transition-state theory on optB88-vdW//r²SCAN+rVV10 run on amorphous HfO2 with 6.7 OH per nm², reaction [C5HF6O2]* + HfCp(NMe2)3 → NMe2* + [C5HF6O2]Hf(C5H5)(NMe2)2* (HfCp(NMe2)3 = (cyclopentadienyl)tris(dimethylamido)hafnium) at a full inhibitor layer of hexafluoroacetylacetone (enol) (bound by Hhfac + OH* → C5HO2F6* + H2O; 2.5 per nm²), 1.19 nm² cell, gas at 10 Pa (remark: not checked against measurements; from a constrained structure, not a true saddle; one patch of a glass that a learned potential made; with estimated vibrations) finished: Arrhenius activation energy Ea with the adsorbed state as initial state, T = 250 °C = 4.24 eV, common logarithm of the forward reaction rate coefficient (per second, from the adsorbed state) at 250 °C = -32.8, log10 of the reaction probability at 250 °C = -43.5
PBEsol + dilute-defect thermodynamics run on Al3Nb in I4/mmm, Nb on Al's site, site of multiplicity 4 and symmetry -4m2, D022 structure (remark: not checked against measurements) finished: apparent defect formation energy at 300 °C, stoichiometric composition = 2.33 eV, apparent activation energy of defect formation at 300 °C for a 0.2 at.% Al excess = 4.65 eV, apparent activation energy of defect formation at 300 °C for a 0.2 at.% Nb excess = 0.59 eV
RPBE//rev-vdW-DF2 run on reaction cyclo[C(CH2CH3)CH2CH2CHCH]* → EtCpH* + H* on Si-terminated NiSi2(111), EtCpH: 1-ethylcyclopentadiene (remark: not checked against measurements) finished: ΔE of reaction with adsorbates at infinite separation = 0.45 eV
r²SCAN+rVV10 run on short-circuited Ta(111)/wurtzite Al₀.₆₇Sc₀.₃₃N(0001)/Ta(111) capacitor, 8 cation planes thick, ordered alloy with zigzag chains of the rarer cation, bcc Ta strained to fit the film, single domain, at the interface that the polarization points away from (remark: not checked against measurements; the electrode is strained by up to 5.3%; an electrode reconstructed; an interface reacted) finished: areal density of contacts between nitrogen in the film and tantalum in the electrode = 9.6 per nm², d_min(N_film–Ta_electrode) = 2.03 Å, average N(film)–Ta(electrode) bond length = 2.09 Å, areal density of contacts between aluminum in the film and tantalum in the electrode = 15.7 per nm², d_min(Al_film–Ta_electrode) = 2.93 Å, average Al(film)–Ta(electrode) bond length = 3.17 Å
r²SCAN+rVV10//rev-vdW-DF2 run on formation of cyclo[CH₂CH₂CH₂CH₂CH₂CH]* and H* from cyclo[CH₂CH₂CH₂CH₂CH₂CH₂]* on the Ir(111) facet (remark: the same calculation in rev-vdW-DF2 missed its lab check) finished: energy barrier for the surface reaction from the adsorbed initial state = 0.58 eV, transition-state level on the energy profile, with the gas-phase reactant as zero = -0.33 eV
r2SCAN meta-GGA run on amorphous mixed oxide of indium, gallium and zinc in the atomic proportions 5:1:3, In atom (bonded to 6 O; 2.60 Å from the defect) at interstitial H (charge +1; as a hydroxyl; nearest metals In at 2.3 Å, In at 2.5 Å, In at 2.6 Å, Ga at 2.6 Å and In at 3.2 Å) (remark: not checked against measurements; a learned potential made the glass; without the cell's charged background, about 0.2 eV higher per unit of positive charge; with the core hole its sign may differ) finished: initial-state In 1s core-level binding energy shift relative to the In average in the defect-free film = 0.14 eV, In 1s binding energy shift in the initial-state approximation, relative to the same atom without the defect = 0.35 eV
HSE06 on r²SCAN geometries run on amorphous mixed oxide of indium, gallium and zinc in the atomic proportions 5:1:6, O vacancy (charge +1; the missing O was bonded to 1 In and 2 Zn; nearest metals Zn at 1.9 Å, Zn at 1.9 Å, In at 2.3 Å, Zn at 2.8 Å and Zn at 3.1 Å) (remark: not checked against measurements; a learned potential made the glass; it may ionize in a larger cell; this form is never the stable one in HSE06) finished: second-moment width √M2 of the full In, Ga and H ESR hyperfine envelope = 29.7 mT, rms width of the whole ESR spectrum from In, Ga and H hyperfine coupling with the dominant nucleus omitted = 19.3 mT, spin delocalization (participation ratio, fraction of the ~160-atom cell) = 0.078
HSE06-D3//r²SCAN+rVV10 run on ZrCp(NMe2)3 adsorbed on bare Ge(100), with buckled dimers (p(2×2)), undissociated, 0.78 molecules/nm² (remark: the same calculation in r2SCAN+rVV10 missed its lab check) finished: adsorption energy (negative if bound) = -2.23 eV